Compound; Case; Theory; Remark; Result
gaseous TaF5(SMe2); name: (dimethyl sulfide)pentafluorotantalum; G0W0@ωB97X-D3(BJ)//ωB97X-D3(BJ); not checked against measurements; "EB of occupied level 13 (numbered from the HOMO, degenerate levels grouped) 20.9 eV; EB of occupied level 14 (numbered from the HOMO, degenerate levels grouped) 24.0 eV; EB of occupied level 15 (numbered from the HOMO, degenerate levels grouped) 26.4 eV; EB of occupied level 16 (numbered from the HOMO, degenerate levels grouped) 35.6 eV; EB of occupied level 17 (numbered from the HOMO, degenerate levels grouped) 36.5 eV"
gaseous Rh(hfac)(CO); name: carbonyl(hexafluoroacetylacetonato)rhodium; G0W0@ωB97X-D3(BJ)//ωB97X-D3(BJ); not checked against measurements; "EB of occupied level 13 (numbered from the HOMO, degenerate levels grouped) 16.0 eV; EB of occupied level 14 (numbered from the HOMO, degenerate levels grouped) 16.1 eV; EB of occupied level 15 (numbered from the HOMO, degenerate levels grouped) 16.1 eV; EB of occupied level 16 (numbered from the HOMO, degenerate levels grouped) 16.3 eV; EB of occupied level 17 (numbered from the HOMO, degenerate levels grouped) 16.9 eV; EB of occupied level 18 (numbered from the HOMO, degenerate levels grouped) 17.0 eV"
gaseous Sn(SH)3; name: tris(sulfanyl)tin; G0W0@ωB97X-D3(BJ)//ωB97X-D3(BJ); not checked against measurements; "EB of occupied level 13 (numbered from the HOMO, degenerate levels grouped) 22.3 eV; EB of occupied level 14 (numbered from the HOMO, degenerate levels grouped) 22.9 eV"
gaseous Ta(NtBu)(OH)3; name: (tert-butylimido)trihydroxotantalum; G0W0@ωB97X-D3(BJ)//ωB97X-D3(BJ); not checked against measurements; "EB of occupied level 13 (numbered from the HOMO, degenerate levels grouped) 22.3 eV; EB of occupied level 14 (numbered from the HOMO, degenerate levels grouped) 22.6 eV; EB of occupied level 15 (numbered from the HOMO, degenerate levels grouped) 26.5 eV; EB of occupied level 16 (numbered from the HOMO, degenerate levels grouped) 30.4 eV"